Calculated properties

[DFT-r2SCAN] AlPtTiLi (F-43m), at the lattice parameters of LiTiPtGa: mean distance to the closest neighbouring atom = 2.640 Å, ⟨d⟩ from the Al site to its 8 NNs = 2.640 Å
[DFT-r2SCAN] Ga4InAs2P3 (R3m), at the lattice parameters of InAl4As2P3: mean distance to the closest neighbouring atom = 2.409 Å, ⟨d⟩ from the Ga site to its 4 NNs = 2.427 Å
[DFT-r2SCAN] PdHf4 (I4/mmm), at the lattice parameters of Ti4Pd: mean distance to the closest neighbouring atom = 2.753 Å, ⟨d⟩ from the Hf site to its 14 NNs = 2.981 Å
[r2SCAN+D3(BJ)] TiMo2Se6 (P3m1), -1.5% biaxial strain in the (0001) plane, other dimensions held: mean distance to the closest neighbouring atom = 2.521 Å, minimum first-shell coordination distance d_min of Mo = 2.523 Å, longest Mo–X distance (X = first-shell neighbor) = 2.525 Å